Computed values

Au1 La1 Pt3 in No. 44 by DFT-PBEsol (remark: doubtful: the cell and its end members may not have kept one structure) → energy of mixing from LaAu4 and LaPt4 in the I4/mmm structure 11.07 meV/atom